Computed values

RPBE//r2SCAN+rVV10 gives the reaction O-Si(SiCl3)(OH)2* + H2O → O-Si(OH)3* + SiHCl3 (co-reactant's ligand exchange; following O-H* + Si2Cl6 → O-Si(SiCl3)Cl2* + HCl and then O-Si(SiCl3)Cl2* + H2O → O-Si(SiCl3)Cl(OH)* + HCl and then O-Si(SiCl3)Cl(OH)* + H2O → O-Si(SiCl3)(OH)2* + HCl; the grafted Si is bonded to one O of the surface; SiCl3 = trichlorosilyl) on α-cristobalite SiO2(101) with 4.9 single silanols per nm² (1.63 nm² cell) (remark: r2SCAN+rVV10 missed its lab check on barriers; a higher saddle may lie on the way) an activation barrier (from the adsorbed state) of 1.58 eV, a transition-state energy (relative to the separated reactants) of 1.14 eV and a reverse barrier (from the adsorbed products) of 1.95 eV.